Calculated properties

We ran harmonic transition-state theory on rev-vdW-DF2 on the reaction Mo(CO)6* → Mo(CO)5* + CO* on Mo(321) (remark: this method missed its lab check on barriers; no saddle, as the path falls straight to the products) and found that its log₁₀ of the forward rate constant k_f (s⁻¹) at 200 °C is 9.1, its log₁₀ of the forward rate constant k_f (s⁻¹) at 300 °C is 9.8, its log₁₀ of the forward rate constant k_f (s⁻¹) at 400 °C is 10.3, its log10(k_rev/s⁻¹) at 300 °C, per site at unit coverages is -0.1 and its log₁₀ of the surface reaction probability per collision from the gas phase at 300 °C is 0.0. When the reaction Ru(MeCp)2* → Ru(MeCp)* + (MeCp)* on Ru(0001) is calculated with harmonic transition-state theory on optB88-vdW//rev-vdW-DF2 (remark: the same calculation in rev-vdW-DF2 missed its lab check on barriers; the saddle is mainly another motion than the bond's breaking), the log₁₀ of the forward rate constant k_f (s⁻¹) at 200 °C is 0.3, the log₁₀ of the forward rate constant k_f (s⁻¹) at 300 °C is 2.5, the log₁₀ of the forward rate constant k_f (s⁻¹) at 400 °C is 4.1, the log10(k_rev/s⁻¹) at 300 °C, per site at unit coverages is -18.1 and the log₁₀ of the surface reaction probability per collision from the gas phase at 300 °C is -3.7.